Simulation summary

diamond cubic elemental silicon (space group No. 227), In–vacancy pair (V<sub>Si</sub>–In<sub>Si</sub>), charge 0, spin 1/2, about C2h symmetry, nucleus: Si with 3 Si at 2.34 to 2.39 Å and 1 In at 2.86 Å, 3.81 Å from the atom with the most spin, mean of 4 alike by r2SCAN on HSE06 geometries (remark: sensitive to the k-mesh; rough, as it's sensitive to the k-mesh; the isotropic part lacks core polarization) → ²⁹Si isotropic hf coupling (A<sub>xx</sub> + A<sub>yy</sub> + A<sub>zz</sub>)/3 -47.6 MHz, silicon-29 dipolar hyperfine coupling constant (A∥ − A<sub>iso</sub>)/2 -6.23 MHz